Calculated properties

CH3OH on Cp-precovered Rh(111) (1.9 Cp/nm²), cell cross-section 1.57 nm^2 by rev-vdW-DF2 -> total net Bader charge summed over the adsorbate atoms -0.08 e, adsorbate-induced work function change 0.11 eV, highest unscaled harmonic adsorbate frequency ω_max 3258 1/cm
Mo((CH3)3CN)2(N(CH3)2)2 adsorbed on Si-terminated tetragonal MoSi2(112) precovered with 1.8 (CH3)3CN per nm², cell cross-section 1.65 nm^2 by rev-vdW-DF2 (remark: the surface itself rearranges) -> total net Bader charge summed over the adsorbate atoms -1.72 e, adsorbate-induced work function change -0.66 eV, highest unscaled harmonic adsorbate frequency ω_max 3129 1/cm
SiO(ads) on Mo3Si(110) with Si termination and a precoverage of 17.7 Si/nm², cell cross-section 1.35 nm^2 by rev-vdW-DF2 (remark: the surface itself rearranges; the search may have missed a lower arrangement of the layer) -> total net Bader charge summed over the adsorbate atoms -0.67 e, adsorbate-induced work function change 0.02 eV, highest unscaled harmonic adsorbate frequency ω_max 767 1/cm
atomic F adsorbate on Si-terminated tetragonal WSi2(112) with a preadsorbed F density of 12.1 per nm², cell cross-section 1.24 nm^2 by rev-vdW-DF2 (remark: the surface itself rearranges; the layer has a lower arrangement that the search missed; the search may have missed a lower arrangement of the layer; may include a further rebuilding of the surface) -> total net Bader charge summed over the adsorbate atoms -0.83 e, adsorbate-induced work function change 0.16 eV, highest unscaled harmonic adsorbate frequency ω_max 654 1/cm
Rh(cyclo[CCHCHCHCH]) adsorbed on Si-terminated MnP-type RhSi(011) (axes b < a < c) precovered with 15.2 Si per nm², cell cross-section 1.58 nm^2 by rev-vdW-DF2 (remark: the surface itself rearranges; an adsorbed state may be short-lived) -> total net Bader charge summed over the adsorbate atoms -1.54 e, adsorbate-induced work function change -0.46 eV, highest unscaled harmonic adsorbate frequency ω_max 3153 1/cm
atomic O adsorbed on Si-terminated PtSi(011) (axes b < a < c) precovered with 15.8 Si per nm², 1.58 nm² cell by rev-vdW-DF2 (remark: the search may have missed a lower arrangement of the layer) -> total net Bader charge summed over the adsorbate atoms -1.61 e, adsorbate-induced work function change 0.01 eV, highest unscaled harmonic adsorbate frequency ω_max 676 1/cm
W(NtBu)2(NMe2)2 adsorbed on Si(111), with one Cl on each top Si atom, coverage 0.65 per nm², intact by r²SCAN+rVV10 (remark: the gap nearly closes, so it's sensitive to the cell and method) -> q_ads (Bader, net) 0.03 e, VL shift upon adsorption -0.06 eV
N2H4 on Mo(321) with 6.3 preadsorbed I atoms per nm², cell cross-section 1.11 nm^2 by rev-vdW-DF2 -> total net Bader charge summed over the adsorbate atoms 0.05 e, adsorbate-induced work function change -0.07 eV, highest unscaled harmonic adsorbate frequency ω_max 3285 1/cm
SiH3 adsorbed on Ru/Si-terminated CsCl-type RuSi(110) precovered with 8.2 CH3 per nm², 0.97 nm² cell by rev-vdW-DF2 (remark: the surface itself rearranges; the layer rearranges into a higher form than its reference, and a lower one may exist) -> total net Bader charge summed over the adsorbate atoms 0.06 e, adsorbate-induced work function change -0.04 eV, highest unscaled harmonic adsorbate frequency ω_max 2116 1/cm
SF6 adsorbed on the clean Ni(111) surface, molecular adsorption, coverage 1.20 nm⁻² by r²SCAN+rVV10 (remark: at best metastable, as a reacted form is lower in r2SCAN+rVV10) -> q_ads (Bader, net) -0.06 e, work function shift upon adsorption -0.20 eV, adsorbate magnetic moment, Hirshfeld spin analysis, magnitude 0.00 μ_B
Al(CH3)2Cl adsorbed on Al-terminated Al3Ti(110) precovered with 17.1 Al per nm², 1.4 nm² cell by rev-vdW-DF2 -> total net Bader charge summed over the adsorbate atoms -0.27 e, adsorbate-induced work function change 0.10 eV, highest unscaled harmonic adsorbate frequency ω_max 2999 1/cm
Co(CH2CHCH2)(CO)3 adsorbed on the CH3-precovered Si-terminated CoSi2(111) surface (5.4 CH3/nm²), cell cross-section 1.49 nm^2 by rev-vdW-DF2 (remark: the surface itself rearranges) -> total net Bader charge summed over the adsorbate atoms -1.60 e, adsorbate-induced work function change 0.18 eV, highest unscaled harmonic adsorbate frequency ω_max 3101 1/cm
EtOH adsorbed on α-cristobalite SiO2(101) with 4.9 OCH3 per nm², molecular adsorption, coverage 0.61 nm⁻² by r²SCAN+rVV10 (remark: distant slab atoms move, so it may depend on the cell's size) -> q_ads (Bader, net) 0.00 e, VL shift upon adsorption 0.28 eV
Al(acac)I adsorbed on Al/Cu-terminated θ-CuAl2(101), acac: acetylacetonate by rev-vdW-DF2 -> total net Bader charge summed over the adsorbate atoms -1.06 e, change in work function due to adsorption of one adsorbate per 1.41 nm² -0.10 eV, highest unscaled harmonic adsorbate frequency ω_max 3062 1/cm
HCOOH on clean β-Si3N4(0001), molecular adsorption, coverage 0.67 nm⁻² by r²SCAN+rVV10 (remark: the surface is metastable, as it has a lower form; at best metastable, as a reacted form is lower in r2SCAN+rVV10) -> q_ads (Bader, net) -0.43 e, VL shift upon adsorption 0.04 eV
trimethylgallium molecule adsorbed on the bare (100) surface of ZrN, molecular adsorption, coverage 0.73 nm⁻² by r²SCAN+rVV10 -> q_ads (Bader, net) -0.23 e, work function shift upon adsorption 0.08 eV
Zr(NMe2)4 adsorbed on aminated monoclinic HfO2(001), with 3.8 bridging NH2 and 3.8 bridging OH per nm², molecular adsorption, coverage 0.95 nm⁻² by r²SCAN+rVV10 (remark: partly dissociated, with a bond stretched by over 18%; the surface is metastable, as it has a lower form) -> q_ads (Bader, net) 0.00 e, VL shift upon adsorption -0.03 eV
Ru(CO) adsorbed on Al-terminated RuAl(100) precovered with 16.7 O per nm², 1.07 nm² cell by rev-vdW-DF2 (remark: the surface itself rearranges; the layer rearranges into a lower form than its reference; the layer has a lower arrangement that the search missed) -> total net Bader charge summed over the adsorbate atoms -0.25 e, adsorbate-induced work function change -0.12 eV, highest unscaled harmonic adsorbate frequency ω_max 1944 1/cm
Hf(MeCp)2Me(OMe) adsorbed on bare Ru(0001), molecular adsorption, coverage 0.63 nm⁻² by r²SCAN+rVV10 (remark: partly dissociated, with a bond stretched by over 18%; at best metastable, as a reacted form is lower in r2SCAN+rVV10) -> q_ads (Bader, net) -0.05 e
CHCHCCHC on Al-terminated NiAl(100) by rev-vdW-DF2 -> total net Bader charge summed over the adsorbate atoms -3.58 e, change in work function due to adsorption of one adsorbate per 1.0 nm² -0.17 eV, highest unscaled harmonic adsorbate frequency ω_max 2986 1/cm
N2O adsorbed on Ir(111) precovered with 2.9 PF3 per nm², 1.03 nm² cell by rev-vdW-DF2 -> total net Bader charge summed over the adsorbate atoms -0.67 e, adsorbate-induced work function change 0.22 eV, highest unscaled harmonic adsorbate frequency ω_max 1540 1/cm
PH3 adsorbed on a bare amorphous Al2O3 slab, molecular adsorption, coverage 0.90 nm⁻² by r²SCAN+rVV10 (remark: one small patch, and a learned potential made the glass) -> q_ads (Bader, net) 0.04 e, VL shift upon adsorption -0.86 eV
Sc(Me-amd)Cp2 adsorbed on Al/Sc-terminated Al3Sc(111) precovered with 6.9 H per nm², 2.03 nm² cell, Me-amd: N,N'-dimethylacetamidinate by rev-vdW-DF2 (remark: the search may have missed a lower arrangement of the layer) -> total net Bader charge summed over the adsorbate atoms -0.07 e, adsorbate-induced work function change -0.35 eV, highest unscaled harmonic adsorbate frequency ω_max 3151 1/cm
CoCp2 adsorbed on AlN(0001), with NH2 on three in four of the top Al atoms and NH3 on the rest, molecular adsorption, coverage 1.00 nm⁻² by r²SCAN+rVV10 (remark: the slab has an unscreened polarization field) -> q_ads (Bader, net) -0.02 e, VL shift upon adsorption 0.26 eV, adsorbate magnetic moment, Hirshfeld spin analysis, magnitude 1.00 μ_B
SiH3CH3 on Cp-covered CoSi(100) (mixed Co/Si termination, initially 1.9 Cp ligands per nm²), cell cross-section 1.56 nm^2 by rev-vdW-DF2 (remark: it may split as it lands) -> total net Bader charge summed over the adsorbate atoms -0.07 e, adsorbate-induced work function change -0.03 eV, highest unscaled harmonic adsorbate frequency ω_max 3014 1/cm
N2O adsorbed on Ge(100)-(2×1), with one OH and one H on each dimer, and every OH on the same side of the row, coverage 0.78 per nm², intact by r²SCAN+rVV10 (remark: at best metastable, as a reacted form is lower in r2SCAN+rVV10) -> q_ads (Bader, net) -0.02 e, VL shift upon adsorption 0.06 eV
Cl adatom on Ni-terminated δ-Ni2Si(100) (b < a < c setting) with 5.7 SiCl nm⁻² preadsorbed, cell cross-section 1.05 nm^2 by rev-vdW-DF2 (remark: the layer rearranges into a higher form than its reference, and a lower one may exist) -> total net Bader charge summed over the adsorbate atoms -0.58 e, adsorbate-induced work function change 0.10 eV, highest unscaled harmonic adsorbate frequency ω_max 246 1/cm
O3 adsorbed on Cu(100) with 0.5 ML Cl in fourfold hollow sites, c(2×2), molecular adsorption, coverage 0.99 nm⁻² by r²SCAN+rVV10 (remark: at best metastable, as a reacted form is lower in r2SCAN+rVV10; a bond of the surface opens) -> q_ads (Bader, net) -1.05 e, work function shift upon adsorption 0.62 eV
N2H4 adsorbed on bare Ti(0001), coverage 0.84 per nm², intact by r²SCAN+rVV10 (remark: the slab's magnetism is unchecked; the slab's magnetism is probably much exaggerated; at best metastable, as a reacted form is lower in r2SCAN+rVV10; some Bader basins are ill defined) -> q_ads (Bader, net) -0.08 e
Pt(CH3)(CO)2 adsorbed on the Pt(111) surface by rev-vdW-DF2 (remark: a ligand is bound by another atom than usual) -> total net Bader charge summed over the adsorbate atoms -0.15 e, change in work function due to adsorption of one adsorbate per 1.29 nm² -0.13 eV, highest unscaled harmonic adsorbate frequency ω_max 3065 1/cm
Rh(CH2CHCH2)(CO)2 adsorbed on the mixed aluminum/rhodium-terminated (110) face of RhAl already covered with 2.0 CH2CHCH2 species per square nanometer, cell cross-section 1.01 nm^2 by rev-vdW-DF2 -> total net Bader charge summed over the adsorbate atoms -1.28 e, adsorbate-induced work function change 0.25 eV, highest unscaled harmonic adsorbate frequency ω_max 3133 1/cm
Ta(NH3)Cp2 adsorbed on N-terminated ε-TaN(10-11) by rev-vdW-DF2 -> total net Bader charge summed over the adsorbate atoms -1.05 e, change in work function due to adsorption of one adsorbate per 1.96 nm² -0.81 eV, highest unscaled harmonic adsorbate frequency ω_max 3382 1/cm